First-principles data

Crystal; Case; Functional; Remark; Initial-state O 1s binding-energy shift (relative to its element's mean in the defect-free film) [eV]; Initial-state O 1s binding-energy shift (relative to the same atom without the defect) [eV]
amorphous InGaZnO4 (cooled at 3 K/ps); "O atom (bonded to 1 In, 1 Ga and 1 Zn; 2.37 Å from the defect) at interstitial H (charge +1; as a hydroxyl; nearest metals Zn at 2.5 Å, Zn at 2.6 Å, In at 2.7 Å, Zn at 2.9 Å and Zn at 3.0 Å)"; r2SCAN; "not checked against measurements; a learned potential made the glass; without the cell's charged background, about 0.2 eV higher per unit of positive charge; with the core hole its sign may differ"; 0.07; 0.11